compound	system	method	remark	band position (harmonic approximation) [cm-1]
SiO₂(101) (α-cristobalite, 4.9 single silanols/nm²)	band of the twist of CH2 bonded to two C (mixed with the wag of CH2 bonded to two C; the higher in wavenumber of 2 such; one mode per cell) at the reacting site after the step Ru(chd)(CO)3 → Ru(chd)(CO)2* + CO (chd = 1,3-cyclohexadiene), 1.6 nm² cell	r2SCAN+rVV10	such values missed their lab check in r2SCAN+rVV10; the product may have lower forms	1257